compound	space group	theory	formation energy [eV atom⁻¹]
CoAl7	P2/m, No. 10	MACE-MPA-0 (machine-learned potential)	-0.08